Formula & Symmetry & System & Theory & Result \\
\hline
BiSe₃ & No. 123 & - & PET-OMAD-S (machine-learned potential) & volume 25 Å^3/atom \\
ZrSnSe₄ & No. 164 & fixed ZrSnS₄ cell & HSE06 & calculated direct gap E_g,dir 1.404 eV \\